rev-vdW-DF2 run on substitutional zinc impurity on a host site 4.6 Å below the stepped (211) face of iridium (remark: this method missed its lab check on pure metals) finished: Zn-for-Ir substitution energy vs. solid zinc and iridium = 0.12 eV
rev-vdW-DF2 run on Mo(111) slab with a single N-for-Mo substitution at 2.5 Å depth, N displaced from the lattice site after relaxation (remark: this method missed its lab check on pure metals; metastable, as a structure with a displaced host atom lies lower) finished: N-on-Mo defect formation energy E_f (chemical potentials: gas-phase NH₃ − 3/2 H₂ for N, elemental solid for Mo) = 2.10 eV, E_seg (vs. equivalent site 5.2 Å deep, negative when this site is preferred) = -0.26 eV
RPBE on rescaled rev-vdW-DF2 geometries run on substitutional Zn at the Ni site 3.3 Å below the Ni/Si-terminated NiSi(010) surface, shortest axis b, longest axis c (remark: the same calculation in rev-vdW-DF2 missed its lab check on pure metals) finished: Zn_Ni defect formation energy (μ_Zn from solid Zn, μ_Ni from ferromagnetic bulk Ni) = 1.99 eV, E_seg (vs. equivalent site 5.0 Å deep, negative when this site is preferred) = -0.05 eV
rev-vdW-DF2 run on Mo in place of one Si atom 4.4 Å below the Si-terminated C54-TiSi2(111) surface, axes a < b < c (remark: this method missed its lab check on pure metals; the clean surface is partly reconstructed) finished: Mo-for-Si substitution energy vs. solid molybdenum and silicon = 1.64 eV
r2SCAN+rVV10 on rescaled rev-vdW-DF2 geometries run on substitutional Al atom in the topmost atomic layer of the stepped Rh(211) surface (remark: the same calculation in rev-vdW-DF2 missed its lab check on pure metals; the slab may have a lower magnetic state) finished: Al-for-Rh substitution energy vs. solid aluminum and rhodium = -2.38 eV, E_seg (vs. equivalent site 4.5 Å deep, negative when this site is preferred) = -0.63 eV
BEEF-vdW on rescaled rev-vdW-DF2 geometries run on Sb in place of one Si atom 4.4 Å below the Si-terminated tetragonal MoSi2(112) surface (remark: the same calculation in rev-vdW-DF2 missed its lab check on pure metals) finished: Sb-on-Si defect formation energy E_f (chemical potentials: gas-phase SbH₃ − 3/2 H₂ for Sb, elemental solid for Si) = 0.51 eV
rev-vdW-DF2 run on Ga in place of one Ru atom in the top plane of the Ru(0001) surface (remark: this method missed its lab check on pure metals) finished: Ga-on-Ru defect formation energy E_f (chemical potentials: gas-phase GaH₃ − 3/2 H₂ for Ga, elemental solid for Ru) = -3.02 eV, E_seg (vs. equivalent site 4.2 Å deep, negative when this site is preferred) = -1.54 eV
r2SCAN+rVV10 on rescaled rev-vdW-DF2 geometries run on Si-terminated NbSi₂(101̄2) slab with one Ni atom substituted for Si in its uppermost atomic plane, Ni displaced from the lattice site after relaxation (remark: the same calculation in rev-vdW-DF2 missed its lab check on pure metals) finished: formation energy of substitutional Ni with respect to elemental solid Si and ferromagnetic bulk Ni = 1.20 eV, E_seg (vs. equivalent site 4.1 Å deep, negative when this site is preferred) = -0.24 eV
r2SCAN+rVV10 on rescaled rev-vdW-DF2 geometries run on Co/Si-terminated CoSi(100) slab with Cu substituted for one of its top-layer Si atoms (remark: the same calculation in rev-vdW-DF2 missed its lab check on pure metals; the slab may have a lower magnetic state; the clean slab may be magnetic) finished: Cu-for-Si substitution energy vs. solid copper and silicon = 1.87 eV
BEEF-vdW on rescaled rev-vdW-DF2 geometries run on S replacing one Rh atom at a depth of 3.3 Å in Si-terminated RhSi(011) (MnP structure), shortest axis b, longest axis c (remark: the same calculation in rev-vdW-DF2 missed its lab check on pure metals) finished: incorporation energy of S in place of Rh (vs. gaseous H₂S less H₂ for S, crystalline Rh for the removed atom) = 2.90 eV
RPBE on rescaled rev-vdW-DF2 geometries run on Cu(111) slab with a single S-for-Cu substitution at 4.1 Å depth (remark: the same calculation in rev-vdW-DF2 missed its lab check on pure metals) finished: incorporation energy of S in place of Cu (vs. gaseous H₂S less H₂ for S, crystalline Cu for the removed atom) = 1.10 eV
r2SCAN+rVV10 on rescaled rev-vdW-DF2 geometries run on one S-for-Si substitution 1.5 Å deep in CoSi₂(111) with Si termination (remark: the same calculation in rev-vdW-DF2 missed its lab check on pure metals; the thin clean slab is slightly more stable with its upper planes slid) finished: incorporation energy of S in place of Si (vs. gaseous H₂S less H₂ for S, crystalline Si for the removed atom) = 0.89 eV, E_seg (vs. equivalent site 6.1 Å deep, negative when this site is preferred) = -0.07 eV